First-principles data

## rhombohedral Rb2FeRuO6 (R3m)
LDA+U results
electronic DOS in a window of about ±0.4 eV centered on the Fermi energy: 0.408 states/eV per atom
spin polarisation in the vicinity of the Fermi level: 41.34 %
highest spin magnetic moment among all atomic sites: 3.562 μ_B

## orthorhombic Zr3PdAu5Al3 (Imm2)
r2SCAN+rVV10 results
electronic DOS in a window of about ±0.4 eV centered on the Fermi energy: 0.299 states/eV per atom

## Zr3V3C5N (P4/mmm), on the lattice of Ti3V3C5N
r2SCAN results
electronic DOS in a window of about ±0.4 eV centered on the Fermi energy: 0.423 states/eV per atom

## trigonal Ta2Sn2S7Se (P3m1), +1.5% uniaxial strain along [11-20]
LDA results
electronic DOS in a window of about ±0.4 eV centered on the Fermi energy: 0.325 states/eV per atom

## Ta2Pd3 (Fmmm)
HSE06 results
electronic DOS in a window of about ±0.4 eV centered on the Fermi energy: 0.523 states/eV per atom

## cubic Sc3SiO (Pm-3m)
HSE12s results
electronic DOS in a window of about ±0.4 eV centered on the Fermi energy: 0.757 states/eV per atom
ω_max(Γ) of the simulation cell: 530.7 1/cm

## TaVCu6Zn4 (I4/mmm), +1.2% shear strain between [110] and [001]
r2SCAN results
electronic DOS in a window of about ±0.4 eV centered on the Fermi energy: 0.473 states/eV per atom
strain energy Es: 0.573 meV atom⁻¹
shearing stress (τ): 1.205 GPa

## tetragonal CaLa2Pt3 (P4/mmm)
HSE06 results
electronic DOS in a window of about ±0.4 eV centered on the Fermi energy: 0.425 states/eV per atom

## SnGe7C4 (P3m1), +1% uniaxial strain along [11-20]
PBEsol+SOC results
electronic DOS in a window of about ±0.4 eV centered on the Fermi energy: 0.157 states/eV per atom

## orthorhombic Hf2ZrIn9 (Fmmm)
PBEsol results
electronic DOS in a window of about ±0.4 eV centered on the Fermi energy: 0.368 states/eV per atom
G_VRH: 54.05 GPa
Young's modulus E in the Hill approximation: 134.8 GPa
ω_max(Γ) of the simulation cell: 194.5 1/cm
enthalpy of mixing ΔH_mix from the I4/mmm end members ZrIn3 and HfIn3: -0.399 meV atom⁻¹
VRH Poisson's ratio: 0.247

## Si10GeC (Cm)
PBEsol results
electronic DOS in a window of about ±0.4 eV centered on the Fermi energy: 0.091 states/eV per atom
G_VRH: 62.23 GPa
Young's modulus E in the Hill approximation: 153.8 GPa
ω_max(Γ) of the simulation cell: 684.6 1/cm
enthalpy of mixing ΔH_mix from the P3m1 end members Si5C and Si5Ge: -4.755 meV atom⁻¹
VRH Poisson's ratio: 0.236

## monoclinic Zn5Ag3Al4 (Cm)
SOGGA results
electronic DOS in a window of about ±0.4 eV centered on the Fermi energy: 0.264 states/eV per atom

## trigonal TaTi3S4Se4 (P3m1), on the lattice of TaMo3S4Se4
r2SCAN+D3(BJ) results
electronic DOS in a window of about ±0.4 eV centered on the Fermi energy: 0.435 states/eV per atom

## CrB-type YCo
r2SCAN results
electronic DOS in a window of about ±0.4 eV centered on the Fermi energy: 0.549 states/eV per atom
spin polarisation in the vicinity of the Fermi level: 1.79 %
ω_max(Γ) of the simulation cell: 350.1 1/cm
highest spin magnetic moment among all atomic sites: 1.246 μ_B

## delta-WN (P-6m2)
vdW-DF2 results
electronic DOS in a window of about ±0.4 eV centered on the Fermi energy: 0.609 states/eV per atom

## rhombohedral NiPt2Te6 (R-3)
PBEsol results
electronic DOS in a window of about ±0.4 eV centered on the Fermi energy: 0.456 states/eV per atom
G_VRH: 35.23 GPa
Young's modulus E in the Hill approximation: 89.64 GPa
ω_max(Γ) of the simulation cell: 212.8 1/cm
enthalpy of mixing ΔH_mix from the P-3m1 end members PtTe2 and NiTe2: 6.487 meV atom⁻¹
VRH Poisson's ratio: 0.272